| crystal | symmetry | case | experimental value | theory | remark | conduction-band effective mass [m0] |
|---|---|---|---|---|---|---|
| Ga₂InSc₃N₆ | Amm2 | - | - | GGA-PBEsol | doubtful | 0.31 |
| Zn8SeS3Te4 | C2 | - | - | GGA-PBEsol | - | 0.11 |
| CdInTlGeS₄ | I222 | - | - | r²SCAN | - | 0.41 |
| AlInIr₂Ti₂Mg₂ | P4̄m2 | - | - | MVS | doubtful | 1.00 |
| MgCa₂Te₃ | Immm | - | - | WC | doubtful | 0.36 |
| 1T-SnSe2 | P-3m1 | - | electron mass 2.9 m_e (trigonal, density-of-states) | HSE06+D3 | - | 0.36 |
| HfGeN₂O | Cc | under biaxial strain of -1.5% in the (001) plane | - | TASK | doubtful | 1.77 |
| Tl3SbF6 | R3 | - | - | r²SCAN | - | 1.00 |
| LaSH | P-6m2 | - | - | LDA | - | 0.36 |
| BiSb₃P₄Te₄ | P1 | - | - | vdW-DF2 | doubtful: it relaxed to a cell whose proportions differ from the given one's by over 8% | 0.34 |
| rocksaline WMgN₂ | - | +2% biaxial strain in (0001), no Poisson relaxation | - | GGA-PBEsol | doubtful: two programs disagree under PBEsol | 0.44 |
| Fe₃TiHfSb₂ | R3m | - | - | r²SCAN | doubtful | 3.06 |
| NiCdF6 | R-3 | +2% uniaxial strain along [0001] | - | HSE | - | 2.88 |
| YBrClI | P1̄ | uniaxial strain ∥ [010]: -1% | - | LDA | doubtful | 1.30 |
| Cu₂GeSSe₂ | Cmc2₁ | - | - | AM05 | doubtful: the gap is so narrow that the bands may be inverted | 0.06 |
| HgLi₂GeS₂Se₂ | Fmm2 | under biaxial strain of +1% in the (001) plane | - | WC | - | 0.17 |